{"compound": "a free-standing (100) film of 6 cation layers cut from polar orthorhombic (Pca21) Hf0.5Zr0.5O2", "system": "polar axis c, Hf and Zr in alternate planes, with 1 NH3 taken up on each face per 26 Å² cell", "method": "r2SCAN+rVV10", "remark": "not checked against measurements", "(d_1,2 − d_bulk)/d_bulk for cation planes numbered from the +P face [%]": 0.2, "(d_2,3 − d_bulk)/d_bulk for cation planes numbered from the +P face [%]": 0.4, "(d_3,4 − d_bulk)/d_bulk for cation planes numbered from the +P face [%]": 0.3, "(d_4,5 − d_bulk)/d_bulk for cation planes numbered from the +P face [%]": 0.5, "(d_5,6 − d_bulk)/d_bulk for cation planes numbered from the +P face [%]": 0.1}
{"compound": "free-standing (011) slab of monoclinic (P21/c) HfO2 with 8 cation layers", "system": "clean surface", "method": "r2SCAN+rVV10", "remark": "this method missed its lab check", "interlayer relaxation between cation layers 1 and 2 relative to the bulk (numbered from the surface, averaged over both faces) [%]": -17.8, "interlayer relaxation between cation layers 2 and 3 relative to the bulk (numbered from the surface, averaged over both faces) [%]": 6.2, "interlayer relaxation between cation layers 3 and 4 relative to the bulk (numbered from the surface, averaged over both faces) [%]": -3.4, "interlayer relaxation between cation layers 4 and 5 relative to the bulk (numbered from the surface, averaged over both faces) [%]": 1.7}
{"compound": "unsupported 6-cation-layer (010) slab cleaved from ferroelectric o-ZrO2 (Pca21)", "system": "polar direction c, strained +3% along both in-plane directions, no surface passivation", "method": "r2SCAN+rVV10", "remark": "this method missed its lab check; it may have no barrier to the lower form; only metastable", "interlayer relaxation between cation layers 1 and 2 relative to the bulk (numbered from the surface, averaged over both faces) [%]": -5.4, "interlayer relaxation between cation layers 2 and 3 relative to the bulk (numbered from the surface, averaged over both faces) [%]": 0.7, "interlayer relaxation between cation layers 3 and 4 relative to the bulk (numbered from the surface, averaged over both faces) [%]": -2.2}